Crystal; Symmetry; System; Method; Remark; Result
Al4NiZn; Fddd; Al-site Si, 1/16 substitution; SevenNet-0 (machine-learned potential); -; substitution energy 0.23 eV
TaNiGe; Pnma; (100) surface, 9.3 Å film; HSE06; -; work function 4.81 eV
GeHf2O8Ti; P2; neutral Hf vacancy defect (site 2 of 2), 36-atom cell, μ_i = μ_i(pure element); r²SCAN+D3(BJ)-ATM; doubtful: it includes the strain energy of another functional's geometry; formation energy 16.53 eV
Au4Ag3Sn2; C2/m; (100) surface, 4.4 Å film; PBEsol; -; work function 4.15 eV
IrRhTaZn; I-4m2; -; HSE06; -; formation energy -0.77 eV/atom
B4Mo3V; Pm; -; optB88-vdW; -; density of states within about 0.4 eV of the Fermi level 0.519 states/eV per atom
Cl6CsInZn (11-20) surface; P312; 9.7 Å thin film; HSE06; -; surface energy 0.09 J/m2
PdZn2Zr3; P4/mmm; -; PET-OMat-S (machine-learned potential); -; "shear modulus (Hill average) 32.27 GPa; Young's modulus (Hill average) 88.31 GPa; elastic constant C11 133.9 GPa; elastic constant C12 100.8 GPa; elastic constant C13 101.6 GPa; elastic constant C33 131.5 GPa"
AuMg4Pd2Rh (11-20) surface; R-3m; 11.1 Å thin film; r²SCAN+SOC; -; density of states within about 0.2 eV of the Fermi level 0.357 states/eV per atom
FrSnTe3; P-1; (001) surface, 7.1 Å film; HSEsol; -; calculated smallest direct gap 0.864 eV
L12 Ir3V; -; vanadium-site Mg, 25% Mg-doped; r2SCAN; -; density of states within about 0.4 eV of the Fermi level 0.680 states/eV per atom
Fe3Ni5; R3m; -; PET-OMat-S (machine-learned potential); -; volume 11.1 Å³/atom
AsCu2SSe2 (010) surface; Cmc2_1; 7.3 Å thin film; HSE12; doubtful: it includes the strain energy of another functional's geometry; surface energy 0.09 J/m2
Mo2NbPt; Ama2; -; r2SCAN; -; formation energy -0.23 eV/atom
AlC2SbZr4; P-6m2; -; r²SCAN+D3(BJ)-ATM+SOC; -; density of states within about 0.4 eV of the Fermi level 0.391 states/eV per atom
Ga6HfMo; P4/mmm; -; r2SCAN; -; "lattice constant a 3.801 Å; lattice constant c 8.737 Å"
AuCa4Pd2 (10-11) surface; R-3m; 12.7 Å thin film; HSE06; doubtful: it includes the strain energy of another functional's geometry; surface energy 0.71 J/m2
Al4Co6Ir4NiPt; Fmmm; -; HSE06; -; magnetic moment 0.86 μB/atom
Pt6Ni5Al; C2/m; -; r2SCAN; -; magnetic moment 0.48 μB/atom
BPd6Y2; Fm-3m; Pd-site Co, 1/24 substitution; r2SCAN; -; substitution energy 1.25 eV
Li3Al2GaO6; C2/m; -; LDA; doubtful: it includes the strain energy of another functional's geometry; energy of mixing from LiAlO2 and LiGaO2 in the R-3m structure 8.111 meV/atom
HfO8SiSn2; Immm; -; HSE06; doubtful: it includes the strain energy of another functional's geometry; energy of mixing from Sn3SiO8 and Hf3SiO8 in the Immm structure 12.03 meV/atom
AgCl; -; film with its surfaces parallel to the (001) planes, thickness ≈ 8 Å, Na substituted for the outermost Ag; LDA; -; electron affinity 2.32 eV
Al3Ru5Ti2; P-1; Al-site Fe (site 1 of 2), 1/9 substitution; PET-OMat-S (machine-learned potential); -; substitution energy 1.57 eV
Cu2O2Sr; I4_1/amd; Sr-site Rb, 1/6 substitution; r2SCAN; -; "lattice constant a 5.527 Å; lattice constant c 9.807 Å; mean distance from the doped site to its 6 nearest neighbours 2.935 Å; change in volume per atom 2.628 %"
Hf5Ru4V (101) surface; P4/mmm; 12.6 Å thin film; r2SCAN; "not the ground state; doubtful"; "mean distance to the nearest neighbour 2.692 Å; distance between the film's outermost nuclei 11.89 Å; shortest distance between two atoms 2.555 Å"
BaRh6Si4; P-6m2; Sn substituting for Si (9-fold site), 12.5% Sn; r²SCAN+D3(BJ)-ATM+SOC; -; density of states within about 0.4 eV of the Fermi level 0.343 states/eV per atom
ScFe2CP; Cmcm; Ti substituting for Sc, 1 in 6; r2SCAN; -; substitution energy 0.96 eV
Ga2MnS3Te; P1; Ga-site Zn (site 1 of 2), 1/10 substitution; r²SCAN+rVV10; -; "net spin moment of the cell 24 μB; largest spin moment on one atom 4.334 μB"
LaY2B6; R-3m; -; HSEsol; -; density of states within about 0.4 eV of the Fermi level 0.301 states/eV per atom
Ag2GaAlO4; I-4; neutral H interstitial, 32-atom cell, from the pure elements; PBEsol; -; formation energy 0.16 eV
GeO3Sn; R-3; 2D sheet, N = 2 layers; rVV10; -; electron effective mass 0.80 m_e